First-principles data

Task: estimate the r2SCAN result for a Ga vacancy near the GaN(1-100)/SiO₂ interface (0.6 Å deep in GaN from interface 2, site coordinated by 3 N and 1 O) (remark: one site in one model; includes a wider rearrangement of the stack; the carrier is trapped on other atoms nearby; not converged with the cell's size; the same calculation in HSE06 missed its lab check).
Answer: transition level above valence band of GaN (+3/+1) 0.27 eV and transition level above valence band of GaN (+1/0) 1.84 eV